Calculations on Be4PoSe3 (space group Pmn2_1) with r2SCAN+rVV10 yield a bulk modulus of 71 GPa.
Calculations on Au17CoZr36C18 (space group Amm2) with r²SCAN yield a density of 9.40 g/cm³, an energy above competing phases of 90 meV/atom, a cohesive energy of 6.36 eV/atom and a states at Fermi level of 0.83 per eV per atom.